Simulation summary

When H atom adsorbed on Mo(110) at a Cl precoverage of 7.1 nm⁻² (1.12 nm² cell) is calculated with optB88-vdW//rev-vdW-DF2 (remark: the same calculation in rev-vdW-DF2 missed its lab check on clean surfaces), the formation energy relative to H2(g) is -0.22 eV and the ΔΔE_ads vs. clean surface (positive = weaker binding) is 0.45 eV.
We ran optB88-vdW//rev-vdW-DF2 on Ru(CH2) adsorbed on Ru(0001) (remark: the same calculation in rev-vdW-DF2 missed its lab check) and found that its E_f [reference phases: Ru(s), CH4(g), H2(g)] is 1.90 eV.
We ran HSE06 (relaxed in HSE06) on low-density amorphous InGaZnO4 (5.24 g/cm³) with one O atom replaced by F (at an O site originally bonded to Zn at 1.86 Å, Zn at 1.89 Å, In at 2.05 Å, Fermi level at the conduction band minimum, against ½F2 and ½O2) (remark: a learned potential made the glass; not checked against measurements; one site in one model; includes a lasting rearrangement of the glass) and found that its E_form, charge state -1 is 0.26 eV.